First-principles data

Formula  System  Functional  Remark  Heat of sublimation at 298 K [kJ/mol]
sublimation Mn2(C4H14NSi2)4(s) → Mn2(C4H14NSi2)4(g) (C4H14NSi2 has SMILES C[SiH](C)[N-][SiH](C)C)  molecular crystal, space group P-1, 1 formula unit per primitive cell  rev-vdW-DF2  this method missed its lab check on differences between like compounds; the crystal's bond lengths may be wrong, to judge by measurements; this functional's sublimation energies depend on the pseudopotentials  165.5